BLYP predicts that a neutral Nb-on-Al antisite (8-fold site) in NbCo2Al3 (space group P4/mmm) (24-atom cell) has a near-Fermi-level density of states (DOS, window half-width ≈ 0.4 eV) of 0.566 states/eV per atom.

HSE predicts that a P dopant on a S site (4-fold site) in Sc3S4 (space group P-1) (1 in 16) has a near-Fermi-level density of states (DOS, window half-width ≈ 0.4 eV) of 0.218 states/eV per atom.